{"formula": "gaseous GeMe3(NH2)", "case": "name: aminotrimethylgermane", "xc": "ωB97X-D3(BJ)", "largest angle subtended at Ge by C and N [°]": 113}